Simulation summary

When ZnPt2Y4 (R-3m) is calculated with DFT (r2SCAN), the CIELAB lightness L* is 74, the a* is 4, the b* is 21 and the chroma C* is 21. When BiCuCa (P63/mmc) is calculated with r2SCAN+rVV10, the CIELAB lightness L* is 81, the a* is -4, the b* is 3 and the chroma C* is 5.